Simulation summary

According to rev-vdW-DF2, an antiparallel bilayer of PtS2 on HfS2 midway between AbC AcB and AbC BaC stacking (bottom-up stacking notation, uppercase anions, strained into a commensurate 1×1 cell) (remark: not checked against measurements) has an electrostatic potential offset between vacuum plateaus (top minus bottom) of -78.1 mV. According to rev-vdW-DF2, an antiparallel bilayer of boron phosphide on WS2 in AbA Ac stacking (sites lettered from the bottom, anions in capitals, strained to a common lattice) (remark: not checked against measurements) has an electrostatic potential offset between vacuum plateaus (top minus bottom) of 109.9 mV. At the rev-vdW-DF2 level, a bilayer of WSSe (S-W-Se from the bottom) on MoSSe (Se-Mo-S from the bottom) midway between AbA BcB and AbA CaC stacking (sites lettered from the bottom, anions in capitals, strained to a common lattice) (remark: not checked against measurements) shows an electrostatic potential offset between vacuum plateaus (top minus bottom) of 14.1 mV. According to HSE06-D3(BJ) on r2SCAN+rVV10 geometries, a 4-layer stack of H-MoTe2 in AbA BcB CbC AcA stacking (atomic planes listed from the bottom, A/B/C for anions and a/b/c for cations) (remark: not checked against measurements) has an electrostatic potential offset between vacuum plateaus (top minus bottom) of 0.0 mV and a vertical 2D polarization (up is positive) of 0.000 pC/m.